DFT results

| formula | symmetry | theory | high-frequency dielectric constant ε<sub>∞</sub> | optical refractive index | birefringence δ | electronic zero-frequency reflectivity R(0) | electronic part of the polarisability (α<sub>el</sub>) [Å³ per formula unit] |
|---|---|---|---|---|---|---|---|
| SrCa3O4 | Pm-3m | hybrid DFT (HSE06) | 3.36 | 1.83 | 0.000 | 0.086 | 12.4 |